Crystal	Symmetry	Method	Remark	Result
MnFe3	P63/mmc	SevenNet-l3i5 (machine-learned potential)	without LO-TO splitting	highest phonon wavenumber at q = 0 (without LO–TO splitting) 233 cm^-1
IrTeCl	P3m1	PET-MAD-S 1.6+D3(BJ) (machine-learned potential)	-	bulk modulus K 42 GPa